Sc1 Y3 [Imm2]; r2SCAN; unscreened plasma energy of free electrons: 2.69 eV; least unscreened plasma energy over polarisations: 2.38 eV; lowest plasmon: 11.97 eV; plasmonic quality −ε1/ε2 at 633 nm: 0.00; sunlight absorbed by an opaque piece: 45 %; daylight through a 10 nm film: 25 %
Nb1 Pd1 Pt2 [Pmmn]; r2SCAN; unscreened plasma energy of free electrons: 4.13 eV; least unscreened plasma energy over polarisations: 3.00 eV; sunlight absorbed by an opaque piece: 42 %; daylight through a 10 nm film: 13 %; width of hyperbolic range: 0.00 eV; mean interband ε2 from 800 to 2500 nm: 30
C14 Laves phase CsNa2 [P63/mmc]; r2SCAN; unscreened plasma energy of free electrons: 2.77 eV; least unscreened plasma energy over polarisations: 2.68 eV; lowest plasmon: 4.42 eV; width of clear window above plasmon: 8.24 eV; plasmonic quality −ε1/ε2 at 633 nm: 2.4; sunlight absorbed by an opaque piece: 25 %
Au1 La1 N1 [P4/nmm]; r2SCAN; unscreened plasma energy of free electrons: 3.97 eV; least unscreened plasma energy over polarisations: 3.90 eV; lowest plasmon: 12.40 eV; interband onset: 0.45 eV; sunlight absorbed by an opaque piece: 62 %; daylight through a 10 nm film: 46 %
Ca4PtAu [P4/mmm]; r2SCAN; unscreened plasma energy of free electrons: 3.37 eV; lowest plasmon: 3.32 eV; width of clear window above plasmon: 0.00 eV; plasmonic quality −ε1/ε2 at 633 nm: 0.72; sunlight absorbed by an opaque piece: 38 %; daylight through a 10 nm film: 39 %
HfZr2C2 [C2/c]; r2SCAN; unscreened plasma energy of free electrons: 3.78 eV; least unscreened plasma energy over polarisations: 2.84 eV; sunlight absorbed by an opaque piece: 52 %; daylight through a 10 nm film: 33 %; mean interband ε2 from 800 to 2500 nm: 16
Mg3Ag4Zn2In2 [P-3m1]; r2SCAN; unscreened plasma energy of free electrons: 6.36 eV; least unscreened plasma energy over polarisations: 5.89 eV; lowest plasmon: 10.49 eV; plasmonic quality −ε1/ε2 at 633 nm: 0.48; sunlight absorbed by an opaque piece: 27 %; daylight through a 10 nm film: 15 %
Hf6 In5 Mo1 [Cmmm]; r2SCAN; unscreened plasma energy of free electrons: 2.74 eV; least unscreened plasma energy over polarisations: 2.69 eV; lowest plasmon: 14.23 eV; sunlight absorbed by an opaque piece: 45 %; daylight through a 10 nm film: 21 %; width of hyperbolic range: 0.00 eV
CoPtP [P4/nmm]; r2SCAN; unscreened plasma energy of free electrons: 2.68 eV; least unscreened plasma energy over polarisations: 2.62 eV; lowest plasmon: 22.90 eV; sunlight absorbed by an opaque piece: 51 %; daylight through a 10 nm film: 32 %; width of hyperbolic range: 0.00 eV
Ag1 La1 Mg1 Pd1 [R3m]; r2SCAN; unscreened plasma energy of free electrons: 4.59 eV; least unscreened plasma energy over polarisations: 3.14 eV; lowest plasmon: 10.07 eV; plasmonic quality −ε1/ε2 at 633 nm: 0.56; sunlight absorbed by an opaque piece: 39 %; daylight through a 10 nm film: 41 %
Ba2 S1 Sb2 Sc2 [I4/mmm]; r2SCAN+rVV10; unscreened plasma energy of free electrons: 2.14 eV; least unscreened plasma energy over polarisations: 1.50 eV; lowest plasmon: 11.47 eV; sunlight absorbed by an opaque piece: 64 %; daylight through a 10 nm film: 45 %; width of hyperbolic range: 0.00 eV
Ba2Ni2Ag [Immm]; r2SCAN; unscreened plasma energy of free electrons: 2.94 eV; least unscreened plasma energy over polarisations: 1.73 eV; lowest plasmon: 8.52 eV; sunlight absorbed by an opaque piece: 47 %; daylight through a 10 nm film: 28 %; width of hyperbolic range: 0.00 eV
As16 Te3 [R-3m]; r2SCAN+rVV10; unscreened plasma energy of free electrons: 1.59 eV; least unscreened plasma energy over polarisations: 1.00 eV; lowest plasmon: 18.67 eV; sunlight absorbed by an opaque piece: 39 %; daylight through a 10 nm film: 12 %; width of hyperbolic range: 0.00 eV
ordered Mg0.5Zn0.5Ni [I4/mmm]; r2SCAN; unscreened plasma energy of free electrons: 6.01 eV; least unscreened plasma energy over polarisations: 5.07 eV; lowest plasmon: 14.74 eV; plasmonic quality −ε1/ε2 at 633 nm: 0.60; sunlight absorbed by an opaque piece: 37 %; daylight through a 10 nm film: 36 %
Sr4AlBi4 [P42/nmc]; r2SCAN+rVV10; unscreened plasma energy of free electrons: 1.73 eV; least unscreened plasma energy over polarisations: 1.63 eV; lowest plasmon: 11.69 eV; sunlight absorbed by an opaque piece: 68 %; daylight through a 10 nm film: 47 %; width of hyperbolic range: 0.00 eV
Ga1 Pt4 Y1 [Cmcm]; r2SCAN; unscreened plasma energy of free electrons: 3.63 eV; least unscreened plasma energy over polarisations: 2.21 eV; lowest plasmon: 13.05 eV; plasmonic quality −ε1/ε2 at 633 nm: 0.11; sunlight absorbed by an opaque piece: 38 %; daylight through a 10 nm film: 18 %
Cu2 Ir1 [P-3m1]; r2SCAN; unscreened plasma energy of free electrons: 6.74 eV; least unscreened plasma energy over polarisations: 6.13 eV; lowest plasmon: 20.20 eV; plasmonic quality −ε1/ε2 at 633 nm: 0.48; sunlight absorbed by an opaque piece: 31 %; daylight through a 10 nm film: 19 %
In1 Ir2 Si1 [P2/m]; r2SCAN; unscreened plasma energy of free electrons: 5.90 eV; least unscreened plasma energy over polarisations: 5.22 eV; lowest plasmon: 20.18 eV; sunlight absorbed by an opaque piece: 47 %; daylight through a 10 nm film: 29 %; width of hyperbolic range: 0.00 eV
Ga1 Mg2 Rh2 Sc5 [P4/mbm]; r2SCAN; unscreened plasma energy of free electrons: 2.90 eV; least unscreened plasma energy over polarisations: 2.56 eV; lowest plasmon: 12.33 eV; plasmonic quality −ε1/ε2 at 633 nm: 0.17; sunlight absorbed by an opaque piece: 42 %; daylight through a 10 nm film: 31 %
Be1 Te1 Zr1 [Cmmm]; r2SCAN+rVV10; unscreened plasma energy of free electrons: 3.10 eV; least unscreened plasma energy over polarisations: 1.09 eV; lowest plasmon: 17.16 eV; sunlight absorbed by an opaque piece: 60 %; daylight through a 10 nm film: 39 %; width of hyperbolic range: 0.29 eV
Hf1 In5 Rh1 [P4/mmm]; r2SCAN; unscreened plasma energy of free electrons: 5.03 eV; least unscreened plasma energy over polarisations: 3.78 eV; lowest plasmon: 12.55 eV; sunlight absorbed by an opaque piece: 41 %; daylight through a 10 nm film: 22 %; width of hyperbolic range: 0.00 eV
Bi2 Hf4 V1 [I4/mcm]; r2SCAN; unscreened plasma energy of free electrons: 2.18 eV; least unscreened plasma energy over polarisations: 1.44 eV; lowest plasmon: 15.91 eV; sunlight absorbed by an opaque piece: 49 %; daylight through a 10 nm film: 17 %; width of hyperbolic range: 0.00 eV
Ag1 Hf2 N1 [Cmcm]; r2SCAN; unscreened plasma energy of free electrons: 3.21 eV; least unscreened plasma energy over polarisations: 2.40 eV; lowest plasmon: 15.07 eV; plasmonic quality −ε1/ε2 at 633 nm: 0.09; sunlight absorbed by an opaque piece: 44 %; daylight through a 10 nm film: 25 %
N6 V2 Y3 [I4/mmm]; r2SCAN; unscreened plasma energy of free electrons: 2.85 eV; least unscreened plasma energy over polarisations: 1.05 eV; lowest plasmon: 12.97 eV; sunlight absorbed by an opaque piece: 64 %; daylight through a 10 nm film: 37 %; width of hyperbolic range: 0.60 eV
Cd3 Sc1 [P63/mmc]; r2SCAN; unscreened plasma energy of free electrons: 4.48 eV; lowest plasmon: 9.59 eV; plasmonic quality −ε1/ε2 at 633 nm: 0.36; sunlight absorbed by an opaque piece: 38 %; daylight through a 10 nm film: 31 %; width of hyperbolic range: 0.00 eV
B2 Eu1 Ir2 [Fddd]; r2SCAN; unscreened plasma energy of free electrons: 2.50 eV; least unscreened plasma energy over polarisations: 2.02 eV; lowest plasmon: 16.19 eV; sunlight absorbed by an opaque piece: 53 %; daylight through a 10 nm film: 36 %; width of hyperbolic range: 0.00 eV
As3 Ba1 Cu2 Zn2 [Cmcm]; r2SCAN; unscreened plasma energy of free electrons: 2.74 eV; least unscreened plasma energy over polarisations: 1.96 eV; lowest plasmon: 13.13 eV; sunlight absorbed by an opaque piece: 61 %; daylight through a 10 nm film: 35 %; width of hyperbolic range: 0.00 eV
Cu4 Si3 Sr2 Zn1 [P-4m2]; r2SCAN; unscreened plasma energy of free electrons: 4.98 eV; least unscreened plasma energy over polarisations: 4.47 eV; lowest plasmon: 13.86 eV; plasmonic quality −ε1/ε2 at 633 nm: 0.54; sunlight absorbed by an opaque piece: 37 %; daylight through a 10 nm film: 37 %
Ag1 Ru2 Zn9 [P4/mmm]; r2SCAN; unscreened plasma energy of free electrons: 4.24 eV; least unscreened plasma energy over polarisations: 3.38 eV; lowest plasmon: 14.43 eV; plasmonic quality −ε1/ε2 at 633 nm: 0.24; sunlight absorbed by an opaque piece: 40 %; daylight through a 10 nm film: 23 %
Ni2CuZn [P4/mmm]; r2SCAN; unscreened plasma energy of free electrons: 4.63 eV; lowest plasmon: 14.31 eV; plasmonic quality −ε1/ε2 at 633 nm: 0.39; sunlight absorbed by an opaque piece: 37 %; daylight through a 10 nm film: 27 %; width of hyperbolic range: 0.00 eV
Sc3RuRh2Al3 [P-62m]; r2SCAN; unscreened plasma energy of free electrons: 3.35 eV; least unscreened plasma energy over polarisations: 3.10 eV; lowest plasmon: 14.60 eV; sunlight absorbed by an opaque piece: 44 %; daylight through a 10 nm film: 23 %; width of hyperbolic range: 0.00 eV
Ir3 W1 Y2 [P63/mmc]; r2SCAN; unscreened plasma energy of free electrons: 3.95 eV; least unscreened plasma energy over polarisations: 3.16 eV; lowest plasmon: 15.98 eV; sunlight absorbed by an opaque piece: 43 %; daylight through a 10 nm film: 18 %; width of hyperbolic range: 0.00 eV